Computed values

Task: estimate the DD-r2SCANH result for trolleite (Al4(PO4)3(OH)3).
Answer: theoretical bandgap energy 10.2 eV

Q: What does HSE06 hybrid DFT give for LiV3O4 (space group I4/mmm, No. 139)?
A: The site magnetic moment (max.) is 1.99 Bohr magnetons, the saturation magnetization is 0.00 T and the magnetic energy difference ΔE = E_other − EFM (lowest-energy other order) is -262 meV per magnetic atom.

Task: estimate the r2SCAN meta-GGA result for RbKLi2O2 (space group P4/nmm).
Answer: magnetic moment 0.0 μ_B/atom

Q: What does r2SCAN+U give for NiMo2O6 (space group P4_2/mnm, No. 136)?
A: The site magnetic moment (max.) is 1.67 Bohr magnetons.